Formula; Symmetry; System; Method; Remark; Result
K9Te3H2F; P-3m1; Sb_Te defect (site 2 of 2), on 1 of 6 sublattice sites; DFT (PBEsol); -; "lattice constant a 7.424 Å; lattice constant c 9.125 Å; mean distance from the doped site to its 12 nearest neighbours 3.736 Å; change in volume per atom 0.672 %"
LiFeP; P4/nmm; (100) facet, d_slab = 7.4 Å; DFT (PBEsol); doubtful; work function 4.31 eV